When a supported Co_4 cluster on bare RuO2(110) (most stable structure located, not reacted with the substrate) is calculated with r2SCAN+rVV10 (remark: this method missed its lab check; the slab's magnetism may be an artefact), the binding energy per atom relative to isolated adatoms (positive = bound) is 0.44 eV and the per-atom atomization energy of the supported cluster, to free atoms and the bare surface is 4.10 eV. When gaseous NiH(acac) (name: (acetylacetonato)hydridonickel) is calculated with ωB97M-V//ωB97X-D3(BJ) (remark: spin-contaminated), the ΔE for cation relaxation from the neutral equilibrium structure is -0.47 eV. We ran PBE0-D3(BJ) on gaseous Al(CH3CH(CH2)CH3)2(MeCp) and found that its permanent dipole moment is 1.12 D, its E_HOMO is -5.86 eV, its calculated energy gap between the HOMO and LUMO is 5.55 eV, its zero-point energy (ZPE) is 929.4 kJ mol⁻¹ and its S⦵ at 298 K is 586 J/(mol K). When the gas-phase reaction Pd(C5Me5)2 → Pd(C5Me5) + C5Me5 is calculated with PBE0-D3(BJ) (remark: a ground state's spin is unsure), the shortest Pd-C bond to the ligand that leaves, measured in the reactant before dissociation is 2.151 Å, the r_max(Pd–C), leaving ligand, reactant is 2.665 Å, the total Wiberg-Mayer bond order to the leaving ligand is 0.90, the q_Bader(leaving ligand) in the reactant is -0.17 e and the bond snapping energy (electronic, unrelaxed fragments) is 297 kJ mol⁻¹.